Computed values

Ba2PtAs2 (space group C2/m) was studied in DFT-PBEsol, where its density of electronic states g(E) within roughly 0.4 eV on either side of the Fermi level equals 0.451 states/eV per atom.
Ti substituting for Al in B2 RhAl (space group Pm-3m) (1 in 16) was studied in DFT-PBEsol, where its density of electronic states g(E) within roughly 0.4 eV on either side of the Fermi level equals 0.391 states/eV per atom.
CaIr<sub>2</sub>Sn<sub>2</sub> (space group Cmme) was studied in vdW-DF3-opt2, where its density of electronic states g(E) within roughly 0.4 eV on either side of the Fermi level equals 0.482 states/eV per atom.
A neutral Pt vacancy (4-fold site) in Ba<sub>2</sub>Pt<sub>3</sub>PdGe<sub>4</sub> (space group P-4m2) (30-atom cell) was studied in rMS-RPBEl, where its density of electronic states g(E) within roughly 0.4 eV on either side of the Fermi level equals 0.537 states/eV per atom.